Computed values

r2SCAN+rVV10 predicts that AgAlP2Se6 (space group P312) has a magnetic moment per atom of 0.00 μB/atom.
r²SCAN predicts that a (103)-oriented surface of intermetallic NiPtAl2 (space group P4/mmm, No. 123) (no spin) has a work function Φ of 4.59 eV.
r²SCAN predicts that a (112)-oriented surface of ZrCuSiP (space group P4/nmm, No. 129) has a work function Φ of 4.43 eV.
the study of doping limits (r2SCAN, against HSE06's band edges) predicts that KTb2CuS4 (potassium terbium copper sulfide) (space group Cmcm, No. 63) has an upper limit of the Fermi level under n-type doping, measured down from the CBM of 0.09 eV and an E_pin(p-type) − E_VBM of -0.22 eV.